| Formula | Space group | Case | Theory | Remark | Surface energy [J/m2] |
|---|---|---|---|---|---|
| orthorhombic MnFe2Co3(0 1 0) surface | Cmmm, no. 65 | 12.0 Å film | PET-OMat-S (machine-learned potential) | - | 2.22 |
| tetragonal La3PtTe2(1 0 0) surface | I4/mmm, no. 139 | 4.5 Å film | rev-vdW-DF2 | doubtful: it includes the strain energy of another functional's geometry | 0.87 |
| tetragonal Mg2Ru2Sn(1 0 0) surface | P4/mbm, no. 127 | 9.9 Å film | r2SCAN+SOC | doubtful: it includes the strain energy of another functional's geometry | 1.56 |
| monoclinic PbZrO3(1 1 0) surface | P21/c, no. 14 | 8.7 Å film | r2SCAN+rVV10 | - | 1.04 |